DFT results

According to r2SCAN with HSE06 band edges, Si on Sb's site in BiSnSbO6 [P312] (remark: further charges may be stable) has a unpaired electrons (charge 0) of 1 and a unpaired electrons (charge -1) of 0.00. According to r2SCAN with HSE06 band edges, substitutional H in diamond-cubic Ge (remark: further charges may be stable) has a unpaired electrons (charge 0) of 1, a unpaired electrons (charge -1) of 0.00, a unpaired electrons (charge -2) of 1 and a unpaired electrons (charge -3) of 0.00.